{"compound": "TlPbCsCl₆", "space_group": "P312, no. 149", "system": "+1% biaxial strain in the (11-20) plane", "method": "HISS", "calculated E_g^dir [eV]": 3.653}
{"compound": "MgCdTe2", "space_group": "P-4m2", "system": "+3% biaxial strain in the (001) plane", "method": "PBEsol0", "calculated E_g^dir [eV]": 2.615}
{"compound": "Ga₂S₂Te", "space_group": "Cc, no. 9", "system": "+1.5% uniaxial strain along [100]", "method": "GW (G0W0 from PBEsol)", "calculated E_g^dir [eV]": 2.780}
{"compound": "Ba₆Se₃TeS₂", "space_group": "C2/m, no. 12", "method": "r2SCAN+D4", "calculated E_g^dir [eV]": 2.223}